Calculated properties

Ge(100)-(2×1):H with one H per dimer atom, etch step (*Ge)2(*GeH)Ge• + SF4(g) → (*Ge)2(*GeH)GeF + SF3(g) (the dangling bond taking F from SF4), in-plane cell area of 1.28 nm² / HSE06-D3(BJ)//r2SCAN+rVV10 (remark: this method missed its lab check on barriers; its electronic state is in doubt; semilocal DFT tends to lower or remove radicals' barriers) / reverse barrier (from the adsorbed products) 1.17 eV
reaction Ni(CH2CHCH2)(Cp)* + H* → Ni(Cp)* + CH3CHCH2* on Ni/Si-terminated NiSi(111) precovered with 2.6 H per nm², A = 1.16 nm² / harmonic transition-state theory on rev-vdW-DF2 (remark: this method missed its lab check on clean surfaces' barriers; the layer rearranges into a higher form than its reference, and a lower one may exist; the path may rise further; only an estimate, as no saddle converged; may be too fast, as any rise to the separated fragments isn't counted) / log10 of the forward rate constant in s⁻¹ (200 °C, per site at unit coverages) 5.9 / log10 of the forward rate constant in s⁻¹ (300 °C, per site at unit coverages) 7.0 / log10 of the forward rate constant in s⁻¹ (400 °C, per site at unit coverages) 7.8